Simulation summary

When a C atom (bonded to O and 2 C) of intact adsorbed acetone on clean Ir(111) (coverage 0.98 per nm²) is calculated with r2SCAN on r2SCAN+rVV10 geometries, the Bader charge on C in the ground state is 0.88 e, the QTAIM charge of C in the presence of the core hole, including the hole's charge is -0.22 e and the change in adsorbate Bader electron population from the ground state to the core-hole state (overestimates electron transfer) is 1.00.